Calculated properties

[r2SCAN] monoclinic KLaSiSe4 [P21]: net magnetization = 0.00 μB/atom
[PBE] ZnMnFeF6 [C2/m]: net magnetization = 0.56 μB/atom
[r2SCAN] tetragonal Ta4Nb2FeNi2 [I4/mcm]: net magnetization = 0.00 μB/atom
[r2SCAN] monoclinic Sr2Mn2BiAs3 [Cm]: net magnetization = 0.00 μB/atom
[r2SCAN] tetragonal Ta4FeP [P4/nbm]: net magnetization = 0.00 μB/atom
[r2SCAN+rVV10] triclinic Ba3P14 [P1]: net magnetization = 0.00 μB/atom
[r2SCAN] monoclinic Al2SiO5 [P21/m]: net magnetization = 0.00 μB/atom
[r2SCAN] monoclinic AgH2F4 [P21/c]: net magnetization = 0.00 μB/atom
[r2SCAN+U] monoclinic La4Co2O9 [P2]: net magnetization = 0.00 μB/atom
[r2SCAN] tetragonal Eu2(CN2)F2 [I4/mmm] (remark: the magnetic order is undecided): net magnetization = 2.00 μB/atom
[r2SCAN+rVV10] monoclinic TlAgCd2Se4 [Cm]: net magnetization = 0.00 μB/atom
[r2SCAN] tetragonal KYCu2O4 [P4/mmm]: net magnetization = 0.00 μB/atom
[HSE06] monoclinic NiFeO(PO4) [C2/c]: net magnetization = 0.00 μB/atom
[r2SCAN+U] hexagonal SrAcMnFeO6 [P63/mmc]: net magnetization = 0.00 μB/atom
[r2SCAN+U] tetragonal K2NiPtF6 [P4/m]: net magnetization = 0.00 μB/atom
[PBE] rhombohedral Li3Al2 [R-3m]: net magnetization = 0.00 μB/atom
[PBE] tetragonal Ta5IrB2 [I4/mcm]: net magnetization = 0.00 μB/atom
[r2SCAN] tetragonal Pt5CuBe [P4/mmm]: net magnetization = 0.00 μB/atom
[r2SCAN] Y3Ir [Pnma]: net magnetization = 0.00 μB/atom
[r2SCAN+U] Na2ZnO2 [Ibam]: net magnetization = 0.00 μB/atom
[r2SCAN+U+rVV10] R-manganese(IV) oxide: net magnetization = 0.00 μB/atom
[r2SCAN+D3] tetragonal silicon tetrahydride [I-42m]: net magnetization = 0.00 μB/atom
[PBEsol] hexagonal Sr3VN3 [P63/m]: net magnetization = 0.00 μB/atom
[HSEsol] CsTaS3 [P63/mmc]: net magnetization = 0.00 μB/atom